[PBE0-D3(BJ) on r2SCAN+rVV10 geometries] amorphous SiOCN containing 11 atomic percent hydrogen (modeled as Si40O40N18C10H14), reaction Si-N + NH3 → Si-NH2 + H-N of one molecule with one Si-N bond, for one 1.77 Å bond taken as typical, with N (3-fold coordinated by Si, at 107° and 122° to the bond) displaced from the attacked Si (coordinated to 1 O, 2 N and 1 C) (remark: not checked against measurements; the glass is a bond-switching model; other bonds change too): ΔE(free molecule + empty glass → pre-reaction complex) = 1.47 eV
[rev-vdW-DF2//r2SCAN+rVV10] initially bare Si(100), with buckled dimers (p(2×2)), after adsorbing 8.5 Cl per nm², removal of one surface atom as SiCl2(g), 1.18 nm² cell (remark: not checked against measurements; a rebuilt layer, which a real surface needn't reach; an upper bound): energy of removal at the most favourable site found, using surface ligands where any are needed = 1.52 eV
[LAK on r2SCAN geometries] amorphous InGaZnO_x (In/Ga/Zn molar ratio 1/3/2), O atom (bonded to 2 Ga and 1 Zn at 1.84 to 2.01 Å) (the lower in coupling of 2 such), non-defective cell, melt-quench realization 2 (remark: such values missed their lab check; a learned potential made the glass): NQCC C_Q for ¹⁷O = 4.64 MHz
[RPBE//r2SCAN+rVV10] LaF3(0001), reaction La(NH3)2* + 3 F* → La vacancy + LaF3(NH3)2(g) at a top La atom (originally bonded to 9 F), 1.33 nm² cell (remark: not checked against measurements; a state may be metastable): desorption energy (E_des) of the etch product = 1.68 eV
[ωB97M-V//ωB97X-D3(BJ)] gas-phase dissociative ionization e⁻ + Ru(PhEt)(dmbd) → Ru(PhEt)⁺ + dmbd + 2 e⁻, PhEt: ethylbenzene, dmbd: 2,3-dimethylbutadiene (remark: not checked against measurements): thermochemical onset at 0 K = 9.50 eV
[optB88-vdW//r2SCAN+rVV10] bare Cu(111), reaction HfCl4 → HfCl3* + Cl* at a full inhibitor layer of benzotriazole (bound by benzotriazole → C6H4N3* + ½ H2; 4.7 per nm²), 1.48 nm² cell (remark: not checked against measurements; from a constrained structure, not a true saddle): transition-state energy relative to the separated reactants = 2.18 eV, ETS − EIS, with the adsorbed state as initial state (IS) = 2.62 eV, ETS(inhibited) − ETS(uninhibited), each at its best site = 2.88 eV
[r2SCAN + T-matrix and Boltzmann transport] ZnInGaO4 (R3m), Au on Zn's site, ordered model, charge +1, no free-carrier scattering, 1e20 defects/cm³ (remark: this method missed its lab check on dopants that give free carriers; the defect's scattering is probably a little low; the real, disordered material conducts heat much less well): mean inverse phonon lifetime at 0.5 THz from defect-induced force-constant changes alone = 0.018 ns⁻¹, mean inverse phonon lifetime at 1 THz from defect-induced force-constant changes alone = 0.29 ns⁻¹, mean inverse phonon lifetime at 1.5 THz from defect-induced force-constant changes alone = 1.7 ns⁻¹, mean inverse phonon lifetime at 2 THz from defect-induced force-constant changes alone = 6.5 ns⁻¹, mean inverse phonon lifetime at 3 THz from defect-induced force-constant changes alone = 55 ns⁻¹, mean inverse phonon lifetime at 4 THz from defect-induced force-constant changes alone = 55 ns⁻¹
[r2SCAN+rVV10] Si0.5Ge0.5(100) 2×1 with a single H bonded to each dimer atom, etch step (*Ge)2(*SiH)GeF + HF(g) + H2O(g) → (*Ge)(*SiH)GeF2 + *GeH + H2O(g) (HF breaking the Ge-Ge back bond, with H2O as the proton's relay), 1.22 nm² supercell (remark: this method missed its lab check on barriers; one random arrangement of the alloy): forward activation barrier starting from the adsorbed reactant = 1.57 eV, transition-state energy relative to the separated reactants = 0.51 eV, reverse activation barrier relative to the adsorbed products = 1.05 eV
[ωB97M-V//ωB97X-D3(BJ)] the gas-phase dissociation ReO3Cl⁺ → ReO3 + Cl⁺ (remark: not checked against measurements): energy of dissociation at 0 K = 5.12 eV
[ωB97M-V//ωB97X-D3(BJ)] polar dissociation of an isolated PH2Cl molecule to PH2⁺ and Cl⁻ by electron impact (remark: not checked against measurements): thermochemical onset at 0 K = 9.48 eV
[transition-state theory on r2SCAN+rVV10] bare Ru(0001), bis(dimethylamino)dimethylsilane adsorbed, 1.01 nm² cell, gas at 10 Pa: log10 of the equilibrium fractional coverage of the molecular (non-dissociated) precursor state at 250 °C, ignoring its reactions = 0.0
[DLPNO-CCSD(T)/CBS//B3LYP-D4 plus ωB97M-V/SMD solvation] Si-O bond breaking by HF(aq) in SiO2 modeled as a Si(OSiH3)(OH)2-OSiH3 cluster, 3 additional explicit water molecules, 1 M etchant, associative mechanism (remark: this method missed its lab check; the change with temperature is unreliable): per-bond log10 TST rate (rate in s⁻¹) for 1 M etchant at T = 80 °C = 1.2
[PBEsol + defect scattering theory] Mo (Im-3m), Zr on Mo's site: residual resistivity per atomic percent in the dilute limit = 1.10 μΩ cm per at.%
[rev-vdW-DF2] Ir(EtCp)(chd) adsorbed on Ir(211) precovered with 1.6 (EtCp) per nm², 1.82 nm² cell, chd: 1,3-cyclohexadiene: adsorbate net charge from Bader charge analysis = -0.43 e, adsorption-induced work function change = -0.35 eV, highest harmonic wavenumber of the adsorbate = 3067 1/cm
[ωB97M-V//r2SCAN+rVV10] amorphous HfO2 with 6.7 OH/nm², (cyclopentadienyl)tris(dimethylamido)hafnium adsorbed on a full inhibitor layer of aniline (bound by aniline + OH* → C6H6N* + H2O; 4.2 per nm²), surface cell area 1.19 nm² (remark: not checked against measurements; one patch of a glass that a learned potential made): molecular adsorption energy, E(surface + molecule) − E(surface) − E(molecule) = -0.85 eV
[optB88-vdW//rev-vdW-DF2] CH3CH2CH2CH adsorbed on the Co/Si-terminated CoSi(100) surface (remark: the same calculation in rev-vdW-DF2 missed its lab check): E_form using CH4 gas and H2 gas as references = 2.37 eV
[r2SCAN+rVV10] one In atom on a free-standing GaSe monolayer missing one Se atom from its upper face, relaxed adsorption geometry, approach from above: Bader partial charge of indium = 0.41 e, Hirshfeld-partitioned spin magnetization on In = 0.19 Bohr magnetons, net spin moment = 1 Bohr magnetons, nearest-neighbour In–Ga distance = 3.01 Å
[ωB97M-V/SMD//B3LYP-D4 with 12 explicit outer waters plus a DLPNO-CCSD(T) correction found without them] reaction [Hg(H2O)6]²⁺ + C3H2O4²⁻ ⇌ [Hg(C3H3O4)(OH)(H2O)2] + 3 H2O in aqueous solution, ligand, in any protonation state: malonate (remark: the same calculation in ωB97M-V/SMD missed its lab check; the method's mean absolute error on like measurements is 2.3 log units): log₁₀ K_bind (25 °C) = 8.8
[ωB97M-V//ωB97X-D3(BJ)] gas-phase dissociation PH2(NEtMe)⁺ → PH2 + NEtMe⁺ (rearranged) (remark: not checked against measurements): energy of dissociation at 0 K = 0.24 eV
[r2SCAN+rVV10] wurtzite GaN with Ca on 12.5% of the cation sites and Ti on 12.5% of the cation sites, stress-free, one quasi-random Ga36Ca6Ti6N48 cell, uniform polarization reversal through the layered hexagonal structure: volume per cation site (TS) = 23.33 Å^3, c/a ratio at the transition state = 1.355, computed band gap Eg (at the transition state) = 1.7 eV
[ωB97M-V//ωB97X-D3(BJ)] protolytic elimination of HCl from NiCl2 + N2H4 to form Ni(NH2NH)Cl in the gas phase (remark: this method missed its lab check on transition metals' reaction enthalpies; a ground state's spin is unsure): reaction enthalpy ΔHr (298 K) = 49.9 kJ mol⁻¹, Gibbs free energy of reaction at 100 °C and 1 bar = 46.4 kJ mol⁻¹, Gibbs free energy of reaction at 200 °C and 1 bar = 45.0 kJ mol⁻¹, Gibbs free energy of reaction at 300 °C and 1 bar = 43.4 kJ mol⁻¹, Gibbs free energy of reaction at 400 °C and 1 bar = 41.7 kJ mol⁻¹
[DFT (PBEsol)] polar Pca2₁ orthorhombic Hf0.5Zr0.5O2, (001) layer under equibiaxial strain of -2%, one Hf16Zr16O64 special quasi-random cell, domain-wall-free polarization reversal through the tetragonal phase (remark: the same calculation in r2SCAN+rVV10 missed its lab check; real films switch at far lower fields): ideal coercive field from the steepest point of the switching energy profile, forward = 14.9 MV/cm, ideal coercive field from the steepest point of the switching energy profile, backward = 14.9 MV/cm
[r2SCAN meta-GGA] sphalerite-structure GaN:(Zn,Zr) with 25 at.% Zn and 25 at.% Zr relative to all cations, no applied stress, one SQS realization with cell contents Ga24Zn12Zr12N48 (remark: not checked against measurements): cell parameter a = 4.646 Å
[HSE06 on r2SCAN geometries] amorphous InGaZnO_x (In/Ga/Zn molar ratio 1/1/4), Zn atom (bonded to 4 O; 2.47 Å from the defect) at an O vacancy (charge 0; the missing O was bonded to 1 In and 3 Zn; nearest metals Zn at 1.5 Å, Zn at 1.7 Å, In at 1.9 Å, Zn at 2.5 Å and Zn at 3.6 Å) (remark: such values missed their lab check; a learned potential made the glass): C_Q(⁶⁷Zn) = 28.7 MHz
[r2SCAN meta-GGA] C54 TiSi2(001) / about 10 Å of melt-quenched TiN / C54 TiSi2(001) junction, the lowest in energy of 3 small samples, listed from the bottom up, close-packed rows parallel, with a the shortest axis and c the longest (remark: a learned potential made the glass): areal net Bader charge density of the lower TiSi2 slab = 0.9 e/nm², Bader charge transfer per unit area, TiN (positive when the TiN donates electrons) = -5.3 e/nm², net Bader charge per unit area on the top TiSi2 = 4.4 e/nm²
[PBEsol + non-self-consistent spin-orbit coupling on rescaled r2SCAN geometries] Ag (Fm-3m), freestanding nanowire (growth direction [110], diameter 0.78 nm), 8 atoms per period: N(EF) = 0.272 states/(eV atom)
[ωB97M-V//ωB97X-D3(BJ)] gas-phase dissociative ionization e⁻ + SiH2(NEt2) → SiH(NEt2) + H⁺ + 2 e⁻ (remark: not checked against measurements): thermochemical onset at 0 K = 15.48 eV
[r2SCAN meta-GGA] W on the Ru site at the Σ3 (112)[1-10] symmetric tilt grain boundary of CsCl-type RuAl, solute concentration per unit boundary area: 1.15 nm⁻² (remark: not checked against measurements): segregation energy from the same sort of site in bulk RuAl (negative if bound) at the most stable site = -0.70 eV
[harmonic transition-state theory on RPBE//rev-vdW-DF2] the reaction AlH3(N(CH3)3)* → AlH2(N(CH3)3)* + H* on Al/Ni-terminated NiAl(110) precovered with 12.8 Al per nm², 0.94 nm² cell (remark: may be too fast, as any rise to the separated fragments isn't counted): log10 of the forward rate coefficient in s⁻¹ at 200 °C = 11.1, log10 of the forward rate coefficient in s⁻¹ at 300 °C = 11.5, log10 of the forward rate coefficient in s⁻¹ at 400 °C = 11.8, log10 of the reactive sticking coefficient at 300 °C = -3.0
[detailed balance with unit sticking on optB88-vdW//rev-vdW-DF2] SiF3CH3 adsorbed on Si-terminated MnP-type RhSi(011) (axes b < a < c) (remark: the same calculation in rev-vdW-DF2 missed its lab check on binding energies): common logarithm of the desorption rate coefficient k_des in s⁻¹ at 200 °C = 11.5, common logarithm of the desorption rate coefficient k_des in s⁻¹ at 300 °C = 12.1, common logarithm of the desorption rate coefficient k_des in s⁻¹ at 400 °C = 12.5
[r2SCAN+rVV10//rev-vdW-DF2] the reaction SiHN(CH3)2* → SiN(CH3)2* + H* on Si-terminated tetragonal WSi2(112) (remark: not checked against measurements; the surface itself rearranges): reaction energy with each species adsorbed separately = 0.07 eV
[r2SCAN+rVV10] clean Rh(111) surface, C atom (in CO; bonded to O, and to 3 Rh of the surface; one of 2 alike) of reacted W(CO)6 (split into C4O4W (on Rh) and 2 × CO (on Rh)), adsorbed at an areal density of 1.01/nm² (remark: other products may be lower): C-O bond distance = 1.18 Å, d_min(C_ads–Rh_surf) = 2.05 Å, max. C-Rh bond length (adsorbate-substrate) = 2.08 Å, vertical distance above the highest heavy atom of the adsorbate-free surface = 1.4 Å